{"formula": "AsAlN2", "sg": "P3m1, #156", "xc": "PET-OMat-S (machine-learned potential)", "cell volume per atom [Å^3/atom]": 14.7}
{"formula": "Al2SbBr", "sg": "Cm", "xc": "PET-OMAD-S+D3(BJ) (machine-learned potential)", "remark": "without LO-TO splitting", "highest-frequency Γ mode without LO–TO splitting [1/cm]": 375}